With mBEEF, we obtain for Zr3SiGe2 (C2/c, No. 15) (remark: doubtful: it includes the strain energy of another functional's geometry) an energy of formation of -0.87 eV per atom.
With r2SCAN, we obtain for the (110) face of TiTaMo2 (P4mm, No. 99) (6.7 Å film) a work function of 4.71 eV.
With rVV10, we obtain for a sheet of Sn3Pt2S10 (C2/m) (2 layers) a hole mass (harmonic mean over directions) of 1.130 m_e.
Calculations on the (100) surface of MnFeHfSi2 (I-4m2) (7.4 Å film) with HSE06 yield a computed band gap of 0.00 eV.
With PBEsol, we obtain for the (110) face of Au2AgZn (P4/mmm, No. 123) (4.2 Å film) (remark: doubtful) a work function of 4.66 eV.
Calculations on the (11-20) surface of IrCo (P-6m2) (6.6 Å film) with r2SCAN+rVV10 yield a net moment of 1.37 μB per atom.
Calculations on the (11-20) face of GaBP2 (P3m1, No. 156) (7.0 Å film) with LDA yield a computed band gap of 1.08 eV.
Calculations on a neutral B vacancy (7-fold site) in VB3 (C2/m) (24-atom cell, V-rich) with PBEsol yield a defect formation energy of 2.04 eV.
Calculations on TiPd3 (I4/mmm, No. 139) with HSE06 yield a computed band gap of 0.00 eV.
Calculations on Ti6Ag3Au5 (Amm2, No. 38) with r2SCAN (remark: doubtful: the cells may be in different spin or electronic states, so their differences needn't come from the stated change) yield a spin polarisation near the Fermi level of 13.42 %, a largest spin moment on one atom of 0.726 μB and an energy of mixing from Ti3Au4 and Ti3Ag4 in the I4/mmm structure of -11.53 meV/atom.
With PET-OMAD-S (machine-learned potential), we obtain for V4Pt5Au (P4/mmm, No. 123) an elastic constant C44 of 95.11 GPa, a Poisson's ratio (Hill average) of 0.306, a longitudinal speed of sound in a polycrystal of 4.874 km/s, a transverse speed of sound in a polycrystal of 2.575 km/s and an elastic Debye temperature of 353.9 K.
Calculations on the (100) face of PtB (I4/mmm, No. 139) (5.7 Å film) with r2SCAN+D3(BJ)-ATM+SOC yield a computed band gap of 0.00 eV.
Calculations on AgCoTe2 (R-3m) with r2SCAN yield a computed band gap of 0.00 eV.
Calculations on CaScCu2Ge2 (P-3m1, No. 164) with r2SCAN+SOC yield a density of states within about 0.2 eV of the Fermi level of 0.397 states/eV per atom.
With r2SCAN+rVV10, we obtain for Hf3Mn2Pd (P4/mmm) (remark: doubtful: it includes the strain energy of another functional's geometry) an energy of formation of -0.30 eV per atom.
With evGW0@r2SCAN, we obtain for the H_{i}^× defect in rock-salt SrS (Fm-3m, No. 225) (32-atom cell) a computed gap between filled and empty levels of 2.088 eV.